DFT (PBEsol) run on tetragonal Mg₃ZrPd₄ (P4/mmm), neutral Pd on the Mg site (8-fold site), 32-atom cell finished: density of states within about 0.4 eV of the Fermi energy = 0.511 states/eV per atom
DFT (PBEsol) run on A15 Cr₃Rh (Pm-3n), Au at the Rh position, 1 in 8 finished: density of states within about 0.4 eV of the Fermi energy = 1.390 states/eV per atom
optB88-vdW run on orthorhombic Mg₂Rh₃Si (Cmmm) finished: density of states within about 0.4 eV of the Fermi energy = 0.240 states/eV per atom
DFT (PBEsol) run on monoclinic Ag₂SnSb (P2₁/m), neutral Sn on the Ag site (site 1 of 2), 32-atom cell finished: density of states within about 0.4 eV of the Fermi energy = 0.389 states/eV per atom